Compound; Symmetry; Functional; Remark; Electron effective mass [electron masses]
AgAu₃Hg₄S₃Se; #1; GGA-PBEsol; -; 0.20
SrCaNCl; R3m; GGA-PBEsol; -; 0.55
CaIn₄O₉Sr₂; #155; N12; -; 0.32
ordered CdGeP₁.₅As₀.₅; #5; GAM; -; 0.07
CsKPdH2; I4mm; GGA-PBEsol; -; 0.36
Mo2Se3Te; P2/m; r2SCAN+D3(BJ); -; 0.60
SrGeSe3; C2/m; LDA; -; 0.17
ordered Ga₀.₇₅Al₀.₂₅Se₀.₅S₀.₅; #8; r2SCAN+D3(BJ); doubtful; 0.51